Calculated properties

gaseous Ge(OEt)2, name: diethoxogermanium by ωB97X-D3(BJ) → distance from the Ge centre to the nearest ligand O atom 1.769 Å, max. central atom-ligand distance d(Ge-O) 1.794 Å, θ_O-Ge-O 98 deg